Simulation summary

[r2SCAN] Al₈LiMn₂ (space group Pbam): mean specific surface energy of the Wulff polyhedron = 1.17 J/m2, area fraction of the dominant facet family in the Wulff shape = 21 %, flatness of the minimum-surface-energy crystal shape = 1.09, elongation of the Wulff shape = 1.07, sphericity of the Wulff shape = 0.96, E_f of a 5 nm nanoparticle = 0.047 eV/atom
[r2SCAN] HfTa₂ (space group I4/mmm): mean specific surface energy of the Wulff polyhedron = 2.22 J/m2, area fraction of the dominant facet family in the Wulff shape = 30 %, flatness of the minimum-surface-energy crystal shape = 1.052, elongation of the Wulff shape = 1, sphericity of the Wulff shape = 0.96, E_f of a 5 nm nanoparticle = 0.434 eV/atom
[r2SCAN] B2 MoTa: mean specific surface energy of the Wulff polyhedron = 3.02 J/m2, flatness of the minimum-surface-energy crystal shape = 1, elongation of the Wulff shape = 1, sphericity of the Wulff shape = 0.96, E_f of a 5 nm nanoparticle = 0.194 eV/atom
[r2SCAN] HP-clinoenstatite magnesium metasilicate: mean specific surface energy of the Wulff polyhedron = 1.247 J/m2, area fraction of the dominant facet family in the Wulff shape = 42 %, flatness of the minimum-surface-energy crystal shape = 1.2, elongation of the Wulff shape = 1.24, sphericity of the Wulff shape = 0.89, E_f of a 5 nm nanoparticle = -2.954 eV/atom
[r2SCAN+rVV10] dibarium silicide (space group Pnma): mean specific surface energy of the Wulff polyhedron = 0.63 J/m2, area fraction of the dominant facet family in the Wulff shape = 21 %, flatness of the minimum-surface-energy crystal shape = 1.03, elongation of the Wulff shape = 1.09, sphericity of the Wulff shape = 0.95, E_f of a 5 nm nanoparticle = -0.284 eV/atom
[PBEsol] N₃Zr₄ (space group C2/m): mean specific surface energy of the Wulff polyhedron = 1.77 J/m2, area fraction of the dominant facet family in the Wulff shape = 63.2 %, flatness of the minimum-surface-energy crystal shape = 1.03, elongation of the Wulff shape = 1.01, sphericity of the Wulff shape = 0.83, E_f of a 5 nm nanoparticle = -1.502 eV/atom
[PBEsol] NiPdSi (space group P6̄2m): mean specific surface energy of the Wulff polyhedron = 1.95 J/m2, area fraction of the dominant facet family in the Wulff shape = 51.1 %, flatness of the minimum-surface-energy crystal shape = 1.02, elongation of the Wulff shape = 1, sphericity of the Wulff shape = 0.96, E_f of a 5 nm nanoparticle = -0.511 eV/atom
[r2SCAN] C₂Nb₃ (space group R3̄m): mean specific surface energy of the Wulff polyhedron = 2.146 J/m2, area fraction of the dominant facet family in the Wulff shape = 83 %, flatness of the minimum-surface-energy crystal shape = 1.04, elongation of the Wulff shape = 1, sphericity of the Wulff shape = 0.85, E_f of a 5 nm nanoparticle = -0.390 eV/atom